* Ge2Si [P3m1]: PBEsol on HSE06 bands with spin–orbit coupling (remark: doubtful) hole mobility perpendicular to the c axis at 300 K 2250 cm²/Vs, hole drift mobility μ$_p$ (∥ c, T = 300 K) 1215 cm²/Vs, average hole mobility in the strained plane at 300 K 2250 cm²/Vs, μ$_h$ (300 K, perpendicular to the strained plane) 1215 cm²/Vs